Calculated properties

Task: estimate the harmonic transition-state theory on r2SCAN+rVV10//rev-vdW-DF2 result for CH3C(C)CH2(a) → CH3C(C)CH(a) + H(a) on the Si-terminated (10-12) face of TaSi2 (remark: the same calculation in rev-vdW-DF2 missed its lab check on barriers; the surface itself rearranges).
Answer: log10 kf(200 °C) in s⁻¹ 6.5, log10 kf(300 °C) in s⁻¹ 7.6 and log10 kf(400 °C) in s⁻¹ 8.4

Q: What does B2GP-PLYP-D3(BJ)//ωB97X-D3(BJ) give for SiH3⁻ formation from In(SiH3)3 by gas-phase DEA with loss of neutral In(SiH3)2 (remark: not checked against measurements)?
A: The thermochemical threshold at 0 K is 1.34 eV.

Q: What does r2SCAN + transition-state theory with a kT/h prefactor give for a Si dangling bond backed by two C and one N near the nitrided SiO2/4H-SiC(11-20) interface (0.6 Å into the 4H-SiC from interface 2, total charge 0, reaction: Si-H + H′2 → Si-H′ + HH′) (remark: one path at one site in one model; the same calculation in HSE06 missed its lab check)?
A: The log₁₀ of the forward reaction rate (s⁻¹) including zero-point energy at 125 °C is -12.5, the log₁₀ of the forward reaction rate (s⁻¹) including zero-point energy at 400 °C is -1.9, the log10(k_reverse [s⁻¹]) at 125 °C, incl. ZPE is -20.5 and the log10(k_reverse [s⁻¹]) at 400 °C, incl. ZPE is -6.6.

Q: What does r2SCAN with semicore states give for an O atom (bonded to 2 In and 1 Ga at 1.85 to 2.19 Å) (the lower in coupling of 2 such) in amorphous InGaZnO4 (defect-free, quenched sample 1) (remark: such values missed their lab check; a learned potential made the glass)?
A: The ¹⁷O quadrupolar coupling constant C_Q is 4.12 MHz.

Task: estimate the DFT-HSE06 result for Ca substituting for Si in 4H-SiC (k configuration on the Si sublattice, M(q = 0) = 2 μ_B, M(q = -1) = 1 μ_B) (remark: the spin is unsure).
Answer: acceptor ionization energy (0/-) 1.07 eV and E_CBM - E(0/-) 2.07 eV

Q: What does RPA@PBEsol//r2SCAN+rVV10 give for HfCl4 adsorbed on the hydroxylated monoclinic ZrO2 (-111) surface (4.5 bridging OH/nm²) (adsorbed as the whole molecule, 0.75 per square nanometre) (remark: not checked against measurements; a bond of the surface opens)?
A: The ΔE_ads (negative means binding) is -3.26 eV.

Q: What does rev-vdW-DF2 give for dissociation of adsorbed CH3CHCH into adsorbed CH3CCH and an adsorbed H atom on Ni-terminated δ-Ni2Si(100) (axes b < a < c) (remark: not checked against measurements)?
A: The reaction energy at infinite separation of the adsorbed species is 0.39 eV.

Q: What does DFT-HSE06 give for Y on Hf's site near the interface of monoclinic HfO2(001) on amorphous SiO2 (0.9 Å into the monoclinic HfO2 from interface 2, at a site bonded to 7 O) (remark: one site in one model)?
A: The net spin magnetic moment in charge state -1 is 0.00 μB, the nearest-neighbour distance of the Y atom (Y–O), q = -1 is 2.057 Å and the IAO partial charge on Y (charge state -1) is 1.32 e.

Task: estimate the DFT-r2SCAN result for an H atom (neighbours Zn at 1.72 Å (which has 3 O), Zn at 1.98 Å (4 O), In at 2.06 Å (4 O); nearest O at 2.67 and 2.74 Å) at an O vacancy holding one H (charge -1; as H on metal; the missing O was bonded to 1 In and 2 Zn; nearest metals Zn at 1.8 Å, Zn at 2.0 Å, In at 2.2 Å, In at 3.2 Å and Zn at 3.3 Å) in amorphous In-Zn mixed oxide with a molar In-to-Zn ratio of 1:2 (remark: such values missed their lab check, which had only other elements; a learned potential made the glass; it may ionize in a larger cell; metals trap two of the electrons, and in HSE06 such forms are almost never as stable as charge +1; the sign means little, as η is near 1).
Answer: NQCC C_Q for ²H -0.037 MHz and electric field gradient asymmetry parameter 1

Task: estimate the DFT-HSE06 result for Nb substituting for Al in 2H-AlN.
Answer: shortest Nb–N bond length, q = -1 2.08 Å, off-center distance of the Nb dopant, charge state -1 0.22 Å, shortest Nb–N bond length, q = -2 2.11 Å and off-center distance of the Nb dopant, charge state -2 0.22 Å

Q: What does PBEsol + transition-state theory with r2SCAN vibrations give for cubic PdAl (P2_13) (Pd-rich by 0.2 at.%) (remark: the same calculation in r2SCAN missed its lab check on diffusion in compounds)?
A: The -d ln D/d(1/kBT) at 300 °C, D being the net-transport (not tracer) diffusivity of Pd is 2.08 eV, the log₁₀ of the Pd diffusivity for net mass transport (not the tracer diffusivity) in cm²/s at 100 °C is -33.0, the log₁₀ of the Pd diffusivity for net mass transport (not the tracer diffusivity) in cm²/s at 300 °C is -23.2 and the log₁₀ of the Pd diffusivity for net mass transport (not the tracer diffusivity) in cm²/s at 400 °C is -20.5.

Q: What does PBE0-D3(BJ)/SMD//B3LYP-D4 give for the aqueous cleavage of the Ge-O bond of Ge(OH)3-OSiH3 (a cluster model of SiGe's oxide) by two HF (3 additional explicit water molecules, 1 M preassociated etchant, associative pathway) (remark: this method missed its lab check; the change with temperature is unreliable)?
A: The log10 of the Eyring rate constant per bond (s⁻¹) at 80 °C and 1 M preassociated etchant is 3.1.

Task: estimate the r2SCAN+rVV10 result for AlHMe2 adsorbed on Si(100)-(2×1), with one H on each dimer atom (adsorbed as the whole molecule, 0.85 per square nanometre) (remark: not checked against measurements; counts from the monomer, though the vapour can be largely dimers; at best metastable, as a reacted form is lower in r2SCAN+rVV10).
Answer: ΔE_ads (negative means binding) -0.69 eV

Task: estimate the RPBE on rescaled r2SCAN geometries result for diffusion of interstitial H in hexagonal TaB2 (P6/mmm) (remark: not checked against measurements; the real crystal is probably full of vacancies, unlike this ideal one).
Answer: Em (3D diffusion, without ZPE) 1.12 eV and migration energy Em for three-dimensional diffusion including r2SCAN ZPE 1.11 eV

Q: What does DFT-HSE06 give for an O atom (bonded to 3 Al at 1.82 to 1.89 Å; 1.9 Å into the amorphous Al2O3 from the interface) in a stack of non-crystalline Al2O3 on (11-20)-oriented ZnO (remark: one small model of the interface)?
A: The oxygen partial atomic charge (IAO scheme, ground state) is -0.91 e.

Task: estimate the DFT-HSE06 result for the B–vacancy pair moving on the C sublattice in diamond (C) (path: the lowest for long-range travel, charge -2) (remark: the pair may not be bound).
Answer: migration barrier 3.76 eV

Task: estimate the ωB97M-V//ωB97X-D3(BJ) result for the gas-phase dissociative ionization e⁻ + GaCl(OH) → GaCl + OH⁺ + 2 e⁻ (remark: not checked against measurements).
Answer: thermochemical threshold at 0 K 14.95 eV

Task: estimate the ωB97M-V//r2SCAN+rVV10 result for atomic O adsorbed on fluorinated bixbyite Y2O3(111), with 3.1 bridging F per nm² (0.52/nm² coverage) (remark: not checked against measurements).
Answer: ΔE_ads (negative means binding) -2.86 eV and ΔE_ads relative to ½ O2(g) -0.19 eV

Task: estimate the r2SCAN+rVV10 result for the band of the O-H stretch of weakly hydrogen-bonded OH bonded to Si (one mode per cell) at the reacting site before the step O-H* + Si(nPr)Cl3 → O-SiCl3* + C3H8 on α-cristobalite SiO2(101) with 4.9 single silanols per nm² (1.6 nm² cell) (remark: such values missed their lab check in r2SCAN+rVV10; rough for a hydrogen-bonded group).
Answer: ν_anh (Morse estimate) 3500 1/cm

Q: What does optB88-vdW//rev-vdW-DF2 give for the reaction CH2CH* → CH2* + CH* on Si/Ti-terminated C54-TiSi2(131) (axes a < b < c) (remark: not checked against measurements)?
A: The reaction energy at infinite separation of the adsorbed species is -0.13 eV.

Task: estimate the scalar-relativistic ωB97M-V result for an isolated pair of neutral Se and Nb atoms (lowest electronic state found, relative to the separate atoms) (remark: not checked against measurements).
Answer: energy relative to the separated atoms at R = 0.7 Å 660.1 eV, energy relative to the separated atoms at R = 0.8 Å 405.9 eV, energy relative to the separated atoms at R = 0.9 Å 259.9 eV, energy relative to the separated atoms at R = 1 Å 169.0 eV, energy relative to the separated atoms at R = 1.1 Å 110.5 eV and energy relative to the separated atoms at R = 1.2 Å 72.53 eV

Task: estimate the r2SCAN+rVV10 result for Zr(NMe2)4 adsorbed on hydroxylated anatase TiO2(001), with 4.7 terminal OH per nm² (adsorbed as the whole molecule, 0.78 per square nanometre) (remark: not checked against measurements; the real surface's reconstruction is left out; at best metastable, as a reacted form is lower in r2SCAN+rVV10).
Answer: ΔE_ads (negative means binding) -2.14 eV

Task: estimate the ωB97M-V//ωB97X-D3(BJ) result for the gas-phase dissociative ionization e⁻ + GaMe2(nBu) → GaMe2⁺ + nBu + 2 e⁻ (remark: not checked against measurements).
Answer: thermochemical threshold at 0 K 8.96 eV

Task: estimate the DFT-r2SCAN result for C trapped at a vacancy of Al in Ni3Al (Pm-3m) (C next to 6 Ni, including the vacancy's formation, C taken from CH4 with release of H2, removed Al referred to the pure element) (remark: not checked against measurements; run without spin, though r2SCAN would give the crystal moments).
Answer: E_sol (no ZPE) 4.64 eV and zero-point-corrected energy of solution ΔE_sol 4.10 eV

Q: What does rev-vdW-DF2//r2SCAN+rVV10 give for the etch step (*Si)2(*SiF)GeF + F(g) → (*Si)(*SiF)GeF2 + *Si• (F• breaking the Ge-Si back bond, from the Ge side) on Si0.5Ge0.5(100)-(2×1), with one F on each dimer atom (at a site where one Ge atom starts bonded to F at 1.74, Si at 2.40, Si at 2.41, Si at 2.46 Å, 1.22 nm² cell) (remark: not checked against measurements; its electronic state is in doubt; one random arrangement of the alloy)?
A: The reaction energy relative to the separated reactants is -3.11 eV.

Q: What does rev-vdW-DF2//r2SCAN+rVV10 give for CoCp(CO)2 adsorbed on amorphous HfO2 with 6.7 OH per nm² (adsorbed as the whole molecule, 0.84 per square nanometre) (remark: not checked against measurements; one small patch, and a learned potential made the glass)?
A: The ΔE_ads (negative means binding) is -0.80 eV.

Q: What does r2SCAN+rVV10 give for Cu_2 cluster on monolayer MoS2 (most stable structure that is 3D or stands on the surface)?
A: The min. d(Cu–Cu), intracluster is 2.22 Å, the distance to the nearest surface S atom is 2.27 Å, the cluster charge by Bader (QTAIM) partitioning is 0.23 e, the sum of the Hirshfeld spin moments of the cluster atoms is 0.0 μB and the E_adh, frozen free-cluster reference (positive = bound) is 1.73 eV.

Task: estimate the DFT-HSE06 result for Re substituting for Si in β-Si3N4 (P6_3/m) (spin magnetic moments of 1 and 0 μB in charge states 0 and -1, respectively).
Answer: acceptor ionization energy (0/-) 3.46 eV and E_CBM - E(0/-) 2.30 eV

Q: What does ωB97M-V//ωB97X-D3(BJ) give for the gas-phase dissociation ZnMe(SiH3) → Zn(SiH3) + CH3 (remark: not checked against measurements)?
A: The bond strength (BDE, 0 K) is 3.05 eV.

Q: What does ωB97M-V/SMD//B3LYP-D4 with no outer waters give for [Ga(C2H7NO)(C2H8NO)(OH)(H2O)2]3+ (solvent: water) (octahedral, singlet, ligand bound by 2 alcohol OH and 1 amine N, protonated at amine N and coordinated alcohol O ×2; ligand, in any protonation state: ethanolamine)?
A: The E_HOMO is -11.348 eV, the LUMO energy level (E_LUMO, potentially a diffuse state) is 0.312 eV, the continuum solvation free energy ΔG_solv is -1695.5 kJ mol⁻¹ and the dipole moment about the center of mass is 3.46 D.

Task: estimate the optB88-vdW//r2SCAN+rVV10 result for the reaction MoCl5 → MoCl4* + Cl* at a full inhibitor layer of butanethiol (bound by BuSH + OH* → C4H9S* + H2O; 3.1 per nm²) on amorphous Ta2O5 with 4.7 OH per nm² (1.27 nm² cell) (remark: not checked against measurements; an unconfirmed saddle; one patch of a glass that a learned potential made; the slab has a lower form).
Answer: activation energy from the adsorbed state 1.26 eV

Task: estimate the HSE06 on r2SCAN geometries result for an O atom (bonded to 2 In, 1 Ga and 1 Zn at 1.85 to 2.21 Å) in amorphous indium gallium zinc oxide with an atomic ratio of In:Ga:Zn = 4:2:3 (quenched structure 5, no defects) (remark: such values missed their lab check; a learned potential made the glass).
Answer: ¹⁷O quadrupolar coupling constant C_Q 2.58 MHz